Simulation summary

According to r2SCAN, a (110) slab of rutile O2V (P42/mnm, No. 136) (film thickness 12.8 Å) has a density of electronic states g(E) within roughly 0.2 eV on either side of the Fermi level of 0.293 states/eV per atom, a DOS spin polarization near EF of 100 % and a highest spin moment of any atom of 1.084 μ_B.
According to r2SCAN, a vanadium-for-Co substitution in CsCl-type CoFe (1 of 16 replaced) (remark: doubtful) has a density of electronic states g(E) within roughly 0.4 eV on either side of the Fermi level of 0.457 states/eV per atom, a DOS spin polarization near EF of -35.90 %, a net μ_spin per cell of 72.84 μ_B and a highest spin moment of any atom of 3.101 μ_B.
At the BEEF-vdW level, Rh_Zn in TeZn (P6422, No. 181) (1 of 12 replaced) shows a net μ_spin per cell of 0.993 μ_B and a highest spin moment of any atom of 0.539 μ_B.
According to LDA, a (101) slab of Mo5NbW4 (P4/mmm, No. 123) (film thickness 9.3 Å) (remark: doubtful: it includes the strain energy of another functional's geometry) has a surface energy σ of 3.83 J m⁻².
According to PBEsol, a (11-20) slab of Al2C2Nb3Zr (P3m1, No. 156) (film thickness 7.8 Å) has a density of electronic states g(E) within roughly 0.2 eV on either side of the Fermi level of 0.598 states/eV per atom.
According to HSE06, a (100) slab of O8Ti2VW (Cmmm, No. 65) (film thickness 9.8 Å) (remark: not the ground state) has an electron affinity of 4.89 eV.
At the r2SCAN+SOC level, a (100) slab of IrMnP2Sr (I-4m2, No. 119) (film thickness 3.9 Å) shows a magnetic moment per atom of 0.79 μB/atom.
According to MS-B86bl, a sheet of TiSn4S5Se5 has an electron affinity of 5.46 eV.
According to LDA, S2ScTe (P21/m, No. 11) (remark: doubtful) has a density of electronic states g(E) within roughly 0.4 eV on either side of the Fermi level of 0.200 states/eV per atom.
At the PBEsol level, a (001) slab of CuS2Sb (C2/c, No. 15) (film thickness 5.3 Å) shows an electron affinity of 4.46 eV. Experimentally, CuS2Sb (phase not stated) has an electron affinity of 3.43 eV (measured ionisation energy minus 300 K indirect gap, XPS and optical absorption).
According to PBEsol, Ta substituting for Ca in Sr2CaAu2 (P4/mbm) (1 in 6) has a substitution energy E_sub of 3.34 eV.
According to optB88-vdW, NbS6Se2W3 (P3m1, No. 156) has a density of electronic states g(E) within roughly 0.4 eV on either side of the Fermi level of 0.206 states/eV per atom.
At the PBEsol level, V_Pb (q = 0) (next to 6 Te) in CdPb4STe4 (C2/m, No. 12) (calculated in a cell of 30 atoms) (remark: doubtful: the moment doesn't fit the electron count, so bands are partly filled on this k-mesh) shows a calculated max. energy gap near EF of 0.638 eV and a calculated highest occupied to lowest unoccupied eigenvalue gap of 0.000 eV.
According to rMS-RPBEl, BiGdO3 (Cm, No. 8) has a highest spin moment of any atom of 6.809 μ_B.
According to HSE06, H_N in θ-NTa (P-6m2, No. 187) (with 12.5% hydrogen) has a density of electronic states g(E) within roughly 0.4 eV on either side of the Fermi level of 0.261 states/eV per atom.
At the MACE-MPA-0 (machine-learned potential) level, FeSiTi (Pnma, No. 62) shows a GH of 77.86 GPa, an aggregate Young's modulus Y (VRH) of 201.7 GPa, a Poisson's ratio (Voigt–Reuss–Hill average) of 0.295, an aggregate compressional wave velocity VP of 6.973 km s⁻¹, a polycrystalline shear wave velocity of 3.759 km s⁻¹ and a θD from elastic constants of 528.1 K.
At the HSE06 level, Pd_Fe in D019 Fe3Ga (1 of 18 replaced) shows a density of electronic states g(E) within roughly 0.4 eV on either side of the Fermi level of 0.359 states/eV per atom, a DOS spin polarization near EF of -37.62 %, a net μ_spin per cell of 47.32 μ_B and a highest spin moment of any atom of 3.051 μ_B.
According to r2SCAN, MoSiV (P-62m, No. 189) has a ΔEf of -0.43 eV per atom.
According to HISS, the (100) surface of KPbF2Br (Cmcm) (5.9 Å film) has a calculated minimum direct energy gap of 5.397 eV.
At the BEEF-vdW level, B2 MnNi (Pm-3m, No. 221) shows a density of electronic states g(E) within roughly 0.4 eV on either side of the Fermi level of 0.702 states/eV per atom, a DOS spin polarization near EF of -52.11 % and a highest spin moment of any atom of 3.568 μ_B.
At the PBEsol level, ordered Mg0.5Zn0.5Se0.75Te0.25 (Cm, No. 8) shows an effective mass of electrons of 0.14 m₀.
At the PBEsol level, a (11-20) slab of Hf6Ti2Zr (P6/mmm, No. 191) (film thickness 9.7 Å) shows a surface energy σ of 1.92 J m⁻².
At the r2SCAN level, a (101) slab of BMo4Si (P4/mcc, No. 124) (film thickness 5.5 Å) shows an E_vac − EF of 4.17 eV.
At the r2SCAN level, V_Ir (q = 0) (site 1 of 2) in Ir6TaZr (P4/mmm, No. 123) (32-atom simulation cell, with respect to the elemental phases) shows a formation energy of 3.28 eV.